Computed values

WC run on Pb₆SbSnS₈ [P1], small pair separation (remark: doubtful: it includes the strain energy of another functional's geometry) finished: interaction energy of the pair (negative for attraction) = 0.229 eV
HISS run on Sn₆MgBa₂ [P3̄m1], (101̄0)-oriented surface, thickness t = 12.0 Å (remark: doubtful) finished: density of states within about 0.2 eV of the Fermi level = 0.300 states/eV per atom
MS0 run on IrBa₃O₆ [C2/m] finished: largest spin moment on one atom = 1.607 μB
r2SCAN run on CaNiSiGe2 [I4mm], (100) surface, 8.4 Å film finished: density of states within about 0.2 eV of the Fermi level = 0.426 states/eV per atom
r2SCAN run on Co₄IrRu [Amm2], (010)-oriented surface, thickness t = 5.2 Å finished: density of states within about 0.2 eV of the Fermi level = 0.965 states/eV per atom, spin polarisation near the Fermi level = -38.35 %, largest spin moment on one atom = 2.098 μB
r2SCAN+SOC run on Mo₂WTaS₈ [Pm] finished: density of states within about 0.4 eV of the Fermi level = 0.230 states/eV per atom
r2SCAN run on ordered V₂In₀.₅Al₀.₅C [P6̄m2], (112̄0)-oriented surface, thickness t = 7.3 Å finished: surface energy = 2.61 J/m²
HSEsol run on PdBaTe [P6₃/mmc], neutral Pd vacancy (VPd), 24 atoms per supercell finished: calculated widest gap near the Fermi level = 0.766 eV, calculated gap between filled and empty levels = 0.766 eV
r2SCAN run on Au₈V [I4/mmm], (110)-oriented surface, thickness t = 6.2 Å (remark: not the ground state) finished: calculated band gap = 0.00 eV
r2SCAN run on Mg₃Ba₂Si₄ [P1̄], Al on the Si site (AlSi) (site 2 of 4), 1 out of 16 finished: density of states within about 0.4 eV of the Fermi level = 0.231 states/eV per atom
r2SCAN+D3(BJ)-ATM run on ordered Ga₁.₅Al₀.₅NSb [P1] finished: density of states within about 0.4 eV of the Fermi level = 0.157 states/eV per atom
PBEsol+D3(BJ) run on ordered Mg₀.₄Cd₀.₄Hg₀.₂S [Cm], (010)-oriented surface, thickness t = 8.2 Å finished: ionization potential = 6.13 eV
r2SCAN run on PdPtCo₂Si₂ [P4̄m2] finished: density of states within about 0.4 eV of the Fermi level = 0.560 states/eV per atom
LDA run on ZnRh₂Ba₂ [R3̄m] finished: density of states within about 0.2 eV of the Fermi level = 0.774 states/eV per atom
PBEsol run on Nb2IrCo3 [P63/mmc] finished: elastic constant C33 = 428.2 GPa, elastic constant C44 = 69.93 GPa, Poisson's ratio (Hill average) = 0.337, longitudinal speed of sound in a polycrystal = 5.895 km/s, transverse speed of sound in a polycrystal = 2.923 km/s, elastic Debye temperature = 414.6 K
r2SCAN run on RuMoV₆ [P4/mmm], Ti on the vanadium site (Ti_V) (site 1 of 3), 1 out of 24 finished: substitution energy = 0.40 eV